| crystal | system | functional | Hirshfeld charge on each SiH<sub>3</sub> group [e] | sum of Hirshfeld atomic charges in the CH<sub>2</sub> group [e] | Hirshfeld spin population of each SiH<sub>3</sub> fragment | Hirshfeld spin density on the CH<sub>2</sub> group |
|---|---|---|---|---|---|---|
| gaseous CH2(SiH3)2⁺ | doublet, cation of: 1,3-disilapropane | ωB97X-D3(BJ) | 0.44 | 0.12 | 0.23 | 0.54 |